According to GGA-PBEsol, PdNiGe [Pmn21] has a lowest zone-center optical phonon frequency (negative if imaginary) of 57.77 cm-1. According to GGA-PBE, LiAg2 [P-3m1] has a lowest zone-center optical phonon frequency (negative if imaginary) of 52.85 cm-1. According to PET-OMAD-S (machine-learned potential), Li2Ag5 [C2/m] has a lowest zone-center optical phonon frequency (negative if imaginary) of 65.29 cm-1. According to PET-OMat-S (machine-learned potential), HfWCo2Si2 [Pmc21] has a lowest zone-center optical phonon frequency (negative if imaginary) of 103.2 cm-1. According to GGA-PBEsol, CoPt [Pmma] has a lowest zone-center optical phonon frequency (negative if imaginary) of 73.19 cm-1. According to MACE-MPA-0 (machine-learned potential), AgCuAl [I4mm] has a lowest zone-center optical phonon frequency (negative if imaginary) of 123.8 cm-1. At the DFT-LDA level, GaB2N2As [Cm] shows a lowest zone-center optical phonon frequency (negative if imaginary) of 149.4 cm-1. According to SevenNet-0 (machine-learned potential), GaAlNP [P3m1] has a lowest zone-center optical phonon frequency (negative if imaginary) of 114.3 cm-1. According to PET-MAD-S 1.6+D3(BJ) (machine-learned potential), SnGeSSe3 [Pm] has a lowest zone-center optical phonon frequency (negative if imaginary) of 77.95 cm-1. At the GGA-PBE level, HgZn4Se4Te [Imm2] shows a lowest zone-center optical phonon frequency (negative if imaginary) of 26.22 cm-1. At the GGA-PBE level, Ni3Zn2Ga [P4/mmm] shows a lowest zone-center optical phonon frequency (negative if imaginary) of 108.0 cm-1. According to GGA-PBEsol, TiSnS4 [Imma] has a lowest zone-center optical phonon frequency (negative if imaginary) of -120.0 cm-1. At the MEAM (force field) level, Ni2Cu5 [C2/m] shows a lowest zone-center optical phonon frequency (negative if imaginary) of 112.6 cm-1. According to GGA-PBE, La2ScAlO6 [R-3] has a lowest zone-center optical phonon frequency (negative if imaginary) of 25.34 cm-1 and a ⟨ε∞⟩ of 4.911. At the SevenNet-0 (machine-learned potential) level, RuNiSi2 [Pmn21] shows a lowest zone-center optical phonon frequency (negative if imaginary) of 97.05 cm-1. At the GGA-PBEsol level, In2Ga3As4Sb [R3m] shows a lowest zone-center optical phonon frequency (negative if imaginary) of 31.77 cm-1. At the revPBE level, NiCuSi [F-43m] shows a lowest zone-center optical phonon frequency (negative if imaginary) of 202.1 cm-1. According to GGA-PBE, FeCu [P4/mmm] has a lowest zone-center optical phonon frequency (negative if imaginary) of 199.7 cm-1. According to GGA-PBE, PdPtS2 [P2/m] has a lowest zone-center optical phonon frequency (negative if imaginary) of 43.26 cm-1. At the MACE-MPA-0 (machine-learned potential) level, PtNiGe [Pmmn] shows a lowest zone-center optical phonon frequency (negative if imaginary) of 58.58 cm-1. According to PET-OMat-S (machine-learned potential), β-Sn3N4 [P63/m] has a lowest zone-center optical phonon frequency (negative if imaginary) of -148.8 cm-1. At the GGA-PBEsol level, Ni2GeSi [Pmm2] shows a lowest zone-center optical phonon frequency (negative if imaginary) of 146.9 cm-1. According to SevenNet-l3i5 (machine-learned potential), Ti3CoPd2Ge3 [Amm2] has a lowest zone-center optical phonon frequency (negative if imaginary) of 77.78 cm-1. According to SevenNet-l3i5 (machine-learned potential), CrNiTe2 [Imm2] has a lowest zone-center optical phonon frequency (negative if imaginary) of 54.96 cm-1.